cubic intermetallic KNaBaSn (space group F-43m, no. 216) / PBEsol / directionally averaged hole effective mass (harmonic mean): 0.469 m_0 / modulus of rigidity (Hill average): 10.57 GPa / Young's modulus (Voigt–Reuss–Hill average): 26.76 GPa / elastic tensor component C11: 30.54 GPa / elastic tensor component C12: 13.29 GPa
hexagonal intermetallic ZrCu3 (space group P63/mmc, no. 194) / WC / electronic DOS in a window of about ±0.2 eV centered on the Fermi energy: 0.742 states/eV per atom
rhombohedral In4PAsSb2 (space group R3m, no. 160), P = 0.5 GPa / r²SCAN / a-axis lattice constant: 4.428 Å / length of lattice vector c: 43.48 Å / calculated density: 5.455 g/cm^3 / mean nearest-neighbour distance: 2.669 Å / shortest In–X distance (X in the first shell): 2.564 Å / d_max from In to its first coordination shell: 2.828 Å
trigonal intermetallic BaMgAu2Al2 (space group P-3m1, no. 164) / PET-MAD-S 1.6 (machine-learned potential) / formation enthalpy: -0.65 eV per atom
monoclinic K4SSe (space group C2/m, no. 12) / r²SCAN+rVV10 / average volume per atom: 29.3 Å^3/atom
tetragonal magnesium zinc oxide Mg5ZnO6 (space group P4/mmm, no. 123), +2% equibiaxial strain in (001) / rigid-ion Morse (force field) / average volume per atom: 9.7 Å^3/atom
monoclinic lanthanum silver oxide La2Ag2O5 (space group C2/m, no. 12), -1.5% equibiaxial strain in (100) / optB88-vdW / electronic DOS in a window of about ±0.2 eV centered on the Fermi energy: 0.285 states/eV per atom
monoclinic Bi3AsS3Te3 (space group Pm, no. 6) / r²SCAN+D3(BJ)-ATM / directionally averaged hole effective mass (harmonic mean): 0.255 m_0
VWMo2S6Se2 (space group P1) / r²SCAN+D3(BJ)-ATM+SOC / electronic DOS in a window of about ±0.4 eV centered on the Fermi energy: 0.324 states/eV per atom
NaCoO2 (space group P4/nmm) / HISS (remark: not the ground state) / highest spin moment of any atom: 2.998 μB
stannite copper cobalt tin sulfide / AM05 (remark: not the ground state) / electronic DOS in a window of about ±0.2 eV centered on the Fermi energy: 0.458 states/eV per atom / spin polarization ratio near the Fermi energy: -68.19 % / highest spin moment of any atom: 2.044 μB
hcp cadmium / optB86b-vdW / electronic DOS in a window of about ±0.2 eV centered on the Fermi energy: 0.245 states/eV per atom / mean Fermi velocity ⟨vF⟩: 13.26 10⁵ m/s / intraband plasma frequency ωp (isotropic average): 7.850 eV / Drude ħω_p (ab-plane component): 7.641 eV / c-axis Drude plasma frequency: 8.251 eV / orientation-averaged ρλ product: 12.36 10⁻¹⁶ Ω m²